Simulation summary

Compound, Space group, Case, Functional, Result
carbon, Fd-3m, "nearest-neighbor v_C–As_C pair, charge 0, spin 1/2, about C2h symmetry, nucleus: C with 4 C at 1.52 to 1.55 Å, 2.44 Å from the atom with the most spin, mean of 4 alike", DD-PBE0 on HSE06 geometries, ¹³C isotropic hyperfine parameter a_iso 7.05 MHz; ¹³C anisotropic hyperfine parameter b (A∥ = a + 2b) 2.18 MHz; atomic spin population (Voronoi partitioning) 0.015 electrons
4H-silicon carbide, P63mc, "nearest-neighbor H_i–Mg_Si pair, 4H polytype, charge 0, spin 1/2, on the quasi-cubic site of Si, about C1 symmetry, nucleus: C with 4 Si at 1.88 to 1.90 Å, 2.84 Å from the atom with the most spin", hybrid DFT (HSE06), ¹³C isotropic hyperfine parameter a_iso 12.3 MHz; ¹³C anisotropic hyperfine parameter b (A∥ = a + 2b) 10.5 MHz; atomic spin population (Voronoi partitioning) 0.091 electrons; s contribution to the site's PAW-sphere spin magnetisation 0.004 electrons; PAW-sphere p spin population of the atom 0.057 electrons